First-principles data

formula  case  method  remark  result
bare β-Si3N4(0001)  reaction Si2Cl6 → SiCl3* + SiCl3* (dissociative adsorption; SiCl3 = trichlorosilyl), lateral cell size 1.50 nm²  rev-vdW-DF2//r²SCAN+rVV10  r2SCAN+rVV10 missed its lab check on barriers  activation energy from the adsorbed state 1.60 eV; E_TS relative to the separated reactants -1.78 eV
gas-phase dissociation YCl2(OMe) → YCl(OMe) + Cl  -  PBE0-D3(BJ)//ωB97X-D3(BJ)  not checked against measurements  bond dissociation energy at 0 K 5.21 eV
amorphous In-Ga-Zn oxide (In:Ga:Zn = 1:1:4)  O atom (bonded to 1 Ga and 2 Zn; 2.96 Å from the defect) at an O vacancy holding one H (charge -1; as H on metal; the missing O was bonded to 1 Ga and 2 Zn; nearest metals Zn at 1.6 Å, Zn at 1.7 Å, Zn at 2.1 Å, Zn at 2.2 Å and Zn at 3.3 Å)  LAK on r²SCAN geometries  such values missed their lab check; a learned potential made the glass; it may ionize in a larger cell; metals trap two of the electrons, and in HSE06 such forms are almost never as stable as charge +1; includes a lasting rearrangement of the glass  ¹⁷O quadrupole coupling constant (C_Q) 4.17 MHz
gas-phase DEA reaction CrOBr3 + e⁻ → CrBr3 + O⁻  -  CCSD(T)//ωB97X-D3(BJ)  not checked against measurements; some of this molecule's thresholds have a large triples correction  reaction threshold energy from thermochemistry at 0 K 3.14 eV